Calculated properties

According to MACE-MPA-0 (machine-learned potential), ZnPb<sub>2</sub>SeS<sub>2</sub> (C2/c) has a formation energy from the elements of -0.47 eV atom⁻¹.

According to r2SCAN, GeSi<sub>5</sub>C<sub>2</sub> (Pmm2) has an electronic density of states near the Fermi level (within about 0.2 eV) of 0.047 states/eV per atom.

According to r2SCAN, TaMo<sub>2</sub>Si<sub>3</sub> (Amm2) has a formation energy from the elements of -0.15 eV atom⁻¹.

According to r2SCAN, hexagonal HfB<sub>2</sub> (biaxially strained by +0.75% in the (10-10) plane) has a lowest Γ-point phonon frequency excluding acoustic modes (imaginary reported as negative) of 432.9 cm-1.